| Formula | System | Theory | Remark | ¹⁷O QCC (C_Q) [MHz] | Asymmetry parameter η of the electric field gradient tensor |
|---|---|---|---|---|---|
| non-crystalline In–Ga–Zn oxide with [In]:[Ga]:[Zn] = 10:1:1 | O atom (bonded to 3 In and 1 Ga at 1.92 to 2.43 Å), quenched structure 2, no defects | DFT (r2SCAN) | such values missed their lab check; a learned potential made the glass | 2.30 | 0.09 |